First-principles data

Crystal; Space group; measured; Method; Remark; Magnetic moment per atom [Bohr magnetons per atom]
MnSn2; I4/mcm; -; r2SCAN+D4; in its own antiferromagnetic order; 0.0
C15 TaV2; Fd-3m; -; vdW-DF2; -; 0.0
tetragonal Pb2MnO4; P-42_1c; -; r2SCAN+D3; in its own antiferromagnetic order; 0.0
cubic FeV2O4; Fd-3m; saturation moment per atom 0.151 μB (spinel); LAK; in its own antiferromagnetic order; 0.0
rutile iridium oxide; -; -; optB86b-vdW; -; 0.0
monoclinic CeMoO4Cl; Pc; -; r2SCAN+U; -; 0.1
rhombohedral chromium(III) fluoride; R-3c; -; LAK; in its own antiferromagnetic order; 0.0
Bi2Fe4O9; Pbam; -; DFT-r2SCAN; in its own antiferromagnetic order; 0.0